Computed values

1. 4H-SiC (P63mc), interstitial Hf, in the lowest form on its migration path: PBEsol (remark: a rival form or path lies close; not checked against measurements) lowest principal value of the elastic dipole tensor for q = +4, E_F = E_VBM (positive = expansive) 1.7 eV, middle of the three eigenvalues of the elastic dipole P, charge state q = +4, Fermi level pinned at the VBM, P > 0 for expansion 37.4 eV, P_1 in the +4 charge state for E_F = E_v (elastic dipole principal values ordered P_1 ≥ P_2 ≥ P_3, positive for dilatation of the crystal) 41.1 eV